First-principles data

Compound; Symmetry; Method; Mean free path of electrons at 300 K in r2SCAN, with any correction for spin-orbit coupling [nm]; Phonon-limited resistivity at 300 K in r2SCAN, with any correction for spin-orbit coupling [μΩ cm]
trigonal YLa2O3; P-3m1, #164; phonons alone in r²SCAN, at 300 K; 2.8; 49.66